formula; symmetry; system; method; remark; result
Co1 Ga1 Ru1 Ta1(110) slab; F-43m; 4.3-Å-thick slab; HISS; -; calculated Eg 0.00 eV
Cr1 Ir1 Ti2; Fm-3m; Rh incorporated on the Ir sublattice, on 1 of 8 sublattice sites; r2SCAN; doubtful: it includes the strain energy of another functional's geometry; substitution energy E_sub 0.71 eV
Ag1 In1 O8 Se2; C2/m; F incorporated on the O sublattice (site 2 of 3), on 1 of 32 sublattice sites; PBEsol; -; "total spin moment ms of the cell 0.997 Bohr magnetons; largest atomic spin magnetic moment 0.318 Bohr magnetons"
magnesium tetraboride (MgB4); Pnma; N incorporated on the B sublattice (4-fold site), on 1 of 32 sublattice sites; SCAN+rVV10; doubtful: it includes the strain energy of another functional's geometry; substitution energy E_sub 0.93 eV
SnPtGe; F-43m; (110) surface, 4.4 Å film; HSE06; doubtful; work function 4.51 eV
As1 Bi1 Ca2; P4/mmm; Pb incorporated on the Bi sublattice, on 1 of 8 sublattice sites; optB88-vdW; -; density of states N(E) averaged over approximately EF ± 0.4 eV 0.458 states/eV per atom
Ga3 O14 Sb1 Si2 Sr3; P321; Cd incorporated on the Ga sublattice, on 1 of 6 sublattice sites; r2SCAN; -; "total spin moment ms of the cell 1 Bohr magnetons; largest atomic spin magnetic moment 0.221 Bohr magnetons"
As1 Ga5 N1 P3; R3m; -; PET-OMAD-S+D3(BJ) (machine-learned potential); -; softest optical mode frequency at q = 0 (negative if unstable) 46.30 1/cm
MgRuCoGe; F-43m; (110) surface, 14.6 Å film; r2SCAN; -; calculated Eg 0.00 eV
Ca2 Ga4 Sn1 Zn3; C222; Ni incorporated on the Zn sublattice (8-fold site), on 1 of 9 sublattice sites; BEEF-vdW; -; density of states N(E) averaged over approximately EF ± 0.4 eV 0.294 states/eV per atom
Mo2 S8 Sn1 W1; Pm; two-dimensional structure, 1 layer thick; LDA; -; work function 5.88 eV
Ca1 F4 Mg1; C2/c; neutral Cu in an interstitial position, 24-atom supercell, elemental reference states; MACE-MPA-0 (machine-learned potential); -; energy of formation 4.32 eV
Cd5 Hg1 Te6; P1; Bi incorporated on the Cd sublattice (site 4 of 5), on 1 of 10 sublattice sites; r2SCAN; -; "cell parameter a 4.697 angstrom; b lattice parameter 8.099 angstrom; length of lattice vector c 12.34 angstrom; ⟨dNN⟩ (dopant site, 4-fold coordination) 3.055 angstrom; relative variation of the volume per atom 3.171 %"
Al1 Ga1 P2; C2/m; As incorporated on the P sublattice (next to 2 Al, 1 Ga and 1 P), on 1 of 16 sublattice sites; rev-vdW-DF2; doubtful: it includes the strain energy of another functional's geometry; substitution energy E_sub 0.33 eV
tetragonal strontium nickel tungstate; -; Cu incorporated on the Ni sublattice, on 1 of 4 sublattice sites; PBEsol; doubtful: the cell isn't fully relaxed; "total spin moment ms of the cell 5.005 Bohr magnetons; largest atomic spin magnetic moment 1.566 Bohr magnetons"
S4 Sn1 Zr1(110) slab; Imma; 10.3-Å-thick slab; PBEsol; -; γ_surf 0.38 J/m^2